Simulation summary

Q: What does PBEsol + dilute-defect thermodynamics give for iridium monosilicide in Pnma, orthorhombic (Si-rich by 0.2 at.%) (remark: the same calculation in r2SCAN missed its lab check on diffusion in compounds; the perfect crystal would probably distort at 0 K; a lower path may exist; the crystal distorts easily, so it may depend on the cell; may not be converged with the cell's size)?
A: The Q$_{eff}$ (E$_f$ + E$_m$) for diffusion via Ir vacancies, ∥ a, 300 °C is 3.06 eV, the Q$_{eff}$ (E$_f$ + E$_m$) for diffusion via Si vacancies, ∥ a, 300 °C is 5.20 eV, the effective activation energy for diffusion along a via the Ir antisite-vacancy pair at 300 °C (formation + migration) is 9.80 eV, the effective activation energy for diffusion along a via the Si antisite-vacancy pair at 300 °C (formation + migration) is 3.31 eV, the total effective activation energy along a for diffusion by vacancy pairs (divacancies) at 300 °C, formation plus migration is 5.17 eV and the E$_a$,eff(Ir_i, ∥a, 300 °C), formation plus migration is 5.59 eV.